Computed values

| crystal | space group | method | calculated band gap [eV] |
|---|---|---|---|
| In3AlP2N2 | Pmm2, orthorhombic | HSE12s | 0.4 |